r²SCAN gives NbRu4Ga3 (Im-3m) a formation energy from the elements of -0.44 eV atom⁻¹.